GaN (space group P6_3mc) doped with 6.1×10²⁰ cm⁻³ of In replacing 1.39% of the Ga atoms, non-SOC calculation, ordered array of neutral impurities, host at its undoped r2SCAN lattice constants; TASK on r²SCAN geometries (remark: not checked against measurements); free carriers per dopant in the host bands: 0.00
hexagonal 2H-MoS$_{2}$ (P63/mmc) with Mo sites 4.17% occupied by Os (7.7×10²⁰ dopants/cm³), bulk vdW solid, neutral dopant array, undoped-host lattice parameters from r2SCAN+rVV10, site point group mm2, SOC off; LAK on r²SCAN+rVV10 geometries (remark: not checked against measurements; one dopant per cell can't show mixed charge states); free carriers per dopant in the host bands: 0.00
4H-SiC (P63mc) with O on 1.56% of the C sites (7.6×10²⁰ cm⁻³), periodic array of neutral dopants, site beside 4 Si (quasi-cubic), at the undoped r2SCAN lattice, site symmetry m, no spin-orbit coupling; r²SCAN (remark: not checked against measurements; another form is close in energy, and other methods may prefer it; one dopant per cell can't show mixed charge states); free carriers per dopant in the host bands: 0.00
Si:O (Fd-3m, [O] = 7.7×10²⁰ cm⁻³, 1.56% of Si sites), host at its undoped r2SCAN lattice constants, regularly spaced neutral dopants with local mm2 symmetry, without spin-orbit effects; TASK on r²SCAN geometries (remark: not checked against measurements; one dopant per cell can't show mixed charge states); free carriers per dopant in the host bands: 0.00
boron-doped InP (F-43m) with a dopant concentration of 3.1×10²⁰ atoms/cm³ (1.56% of the indium replaced), periodic dopant array, charge state q = 0, cell fixed to the undoped r2SCAN+rVV10 lattice, no SOC; r²SCAN (remark: not checked against measurements); free carriers per dopant in the host bands: 0.00
rhenium-doped 2H-MoTe$_{2}$ (P63/mmc) at a doping concentration of 1.6×10²¹ cm⁻³ (12.5% of Mo sites), bulk vdW solid, neutral dopant array, undoped-host lattice parameters from r2SCAN+rVV10, site point group mm2, SOC off; r²SCAN on r²SCAN+rVV10 geometries (remark: not checked against measurements; another form is close in energy, and other methods may prefer it; one dopant per cell can't show mixed charge states); free carriers per dopant in the host bands: 0.00
GaN (space group P63mc) doped with 1.2×10²¹ cm⁻³ Al (2.78% of the Ga sublattice), non-SOC calculation, ordered array of neutral impurities, host at its undoped r2SCAN lattice constants; LAK on r²SCAN geometries (remark: not checked against measurements); free carriers per dopant in the host bands: 0.00
selenium-doped 2H-WS$_{2}$ (P63/mmc) at a doping concentration of 2.3×10²¹ cm⁻³ (6.25% of S sites), non-SOC calculation, bulk layered phase, ordered array of charge-neutral dopants, undoped lattice constants from r2SCAN+rVV10; HSE06 on r²SCAN+rVV10 geometries (remark: not checked against measurements); free carriers per dopant in the host bands: 0.00; computed host bandgap before doping: 1.576 eV; computed HOMO–LUMO gap of the doped supercell over the sampled k-points: 1.528 eV
Y-doped In$_{2}$O$_{3}$ (Ia-3, 4.8×10²⁰ cm⁻³, 1.56% of In sites substituted), neutral impurity under periodic boundary conditions, site surrounded by 6 O, site-symmetry group 2, cell held at the undoped r2SCAN lattice, without spin-orbit coupling; TASK on r²SCAN geometries (remark: not checked against measurements; another form is close in energy, and other methods may prefer it); free carriers per dopant in the host bands: 0.00
hexagonal 2H-MoS$_{2}$ (P63/mmc) with S sites 2.08% occupied by Si (7.7×10²⁰ dopants/cm³), non-SOC calculation, bulk layered phase, ordered array of charge-neutral dopants, undoped lattice constants from r2SCAN+rVV10; r²SCAN on r²SCAN+rVV10 geometries (remark: not checked against measurements; one dopant per cell can't show mixed charge states); free carriers per dopant in the host bands: 0.00
silicon-doped AlSb (F-43m) with a dopant concentration of 5.4×10²⁰ atoms/cm³ (3.12% of the aluminum replaced), periodic dopant array, charge state q = 0, cell fixed to the undoped r2SCAN+rVV10 lattice, no SOC; TASK on r²SCAN geometries (remark: not checked against measurements; one dopant per cell can't show mixed charge states); free carriers per dopant in the host bands: 0.00
GaN (P63mc) with Bi on 2.78% of the N sites (1.2×10²¹ cm⁻³), periodic array of neutral dopants, at the undoped r2SCAN lattice, no spin-orbit coupling; LAK on r²SCAN geometries (remark: not checked against measurements); free carriers per dopant in the host bands: 0.00
bismuth-doped InSb (F-43m) with a dopant concentration of 4.5×10²⁰ atoms/cm³ (3.12% of the antimony replaced), periodic dopant array, charge state q = 0, cell fixed to the undoped r2SCAN+rVV10 lattice, no SOC; TASK on r²SCAN geometries (remark: not checked against measurements); free carriers per dopant in the host bands: 0.00
aluminum-doped GaSb (F-43m) with a dopant concentration of 5.5×10²⁰ atoms/cm³ (3.12% of the gallium replaced), periodic dopant array, charge state q = 0, cell fixed to the undoped r2SCAN+rVV10 lattice, no SOC; r²SCAN (remark: not checked against measurements); free carriers per dopant in the host bands: 0.00
4H-SiC (P63mc) with O on 1.56% of the Si sites (7.6×10²⁰ cm⁻³), periodic array of neutral dopants, site beside 4 C (hexagonal), at the undoped r2SCAN lattice, site symmetry m, no spin-orbit coupling; HSE06 on r²SCAN geometries (remark: not checked against measurements; another form is close in energy, and other methods may prefer it; one dopant per cell can't show mixed charge states); free carriers per dopant in the host bands: 0.00
heavily Pb-doped Si$_{3}$Ge (P-4m2) with 1.04% substitution on the Si sublattice (3.8×10²⁰ cm⁻³), ordered-alloy crystal, periodically repeated neutral dopant, C2v site next to 2 Si and 2 Ge, fixed undoped r2SCAN cell, no spin–orbit coupling; HSE06 on r²SCAN geometries (remark: not checked against measurements; another form is close in energy, and other methods may prefer it); free carriers per dopant in the host bands: 0.00; computed HOMO–LUMO gap of the doped supercell over the sampled k-points: 0.858 eV